First-principles data

C40 CrSi2, (10-10) facet, top layer Cr, then 2 Si, from the bulk band edges
functional: HSE
IP: 3.99 eV

Fe-Ga compound FeGa3 in P42/mnm, No. 136, substitutional Ge on the Ga site (Ge_Ga), 8j site at (0.34, 0.34, 0.26), most favorable growth conditions for the defect
functional: r²SCAN with HSE06 band edges
E_form (EF at midgap): 0.04 eV

Mg2HfO4 (magnesium hafnium oxide) in C2/m, No. 12, substitutional Al on the Mg site (Al_Mg)
functional: r²SCAN with HSE06 band edges
remark: further charges may be stable
unpaired-electron count n_unp at a net charge of +1: 0.00
unpaired-electron count n_unp at a net charge of 0: 1

IrV3O9 (iridium vanadium oxide) in C2/c, No. 15, (10-1) facet, top layer O, then O, from the bulk band edges
functional: r²SCAN+U
electron affinity: 6.27 eV

GaAlSe3 (gallium aluminum selenide) in Cmc21, No. 36
functional: r²SCAN+rVV10
E_hull: 15 meV per atom
E_coh: 3.81 eV/atom
crystallographic density Dx: 4.84 g/cm3

Cr3Ge in Pm-3n, (100) surface, ending in half a plane of Cr over Cr2Ge
functional: r²SCAN
local magnetic moment of the topmost Cr atoms: 3.49 μB

RbBe2P3O10 in C2/c, interstitial Be
functional: DD-RSH-CAM
(0/2+) thermodynamic transition level above the valence band edge: 6.15 eV
(0/2+) thermodynamic transition level below the conduction band edge: 4.65 eV
(4-/3-) thermodynamic transition level above the valence band edge: 9.85 eV
(4-/3-) thermodynamic transition level below the conduction band edge: 0.95 eV

YSbS3 in P21/m, interstitial H
functional: r²SCAN+rVV10 with HSE06 band edges
(-/+) thermodynamic transition level above the valence band edge: 1.02 eV
(-/+) thermodynamic transition level below the conduction band edge: 0.36 eV